Within GGA-PBEsol, the (100) surface of Nb4CrN5 (I4/m) (10.3 Å film) is found to have a density of states within about 0.2 eV of the Fermi level of 0.451 states/eV per atom, a spin polarisation near the Fermi level of 13.62 % and a largest spin moment on one atom of 2.364 μB.

A (100)-oriented surface of Au-Cu-In compound Au2CuIn (I4/mmm) (slab thickness = 4.2 Å) was studied in GGA-PBEsol, where its density of states within about 0.2 eV of the Fermi level equals 0.400 states/eV per atom.